DFT results

tetragonal Pb2InNbO6 (lead indium niobate) (P4/mmm, #123) (on the lattice of Pb2InVO6) was studied in DFT (PBEsol), where its calculated smallest direct gap equals 1.319 eV.
orthorhombic SnTiBa2O6 (Pmm2, #25) (at 12 GPa) was studied in GLLB-SC, where its calculated smallest direct gap equals 4.570 eV.
trigonal Mo2SSe2Te (P3m1, #156) was studied in PBE+D3(BJ), where its calculated smallest direct gap equals 1.392 eV.
orthorhombic WHfO5 (Pmn21, #31) (-1% uniaxial strain along [100]) was studied in HSE06@PBE, where its calculated smallest direct gap equals 2.555 eV.
trigonal AlInCu2O4 (P-3m1, #164) was studied in WC, where its calculated smallest direct gap equals 1.195 eV.
Within rev-vdW-DF2, GaBN2 (Pmm2) is found to have a calculated smallest direct gap of 1.963 eV.
tetragonal ZnHgSiTe4 (I-4, #82) was studied in DFT (PBE), where its calculated smallest direct gap equals 1.068 eV.
tetragonal Hf2BaSrO6 (P4/mmm, #123) was studied in PW91, where its calculated smallest direct gap equals 4.036 eV.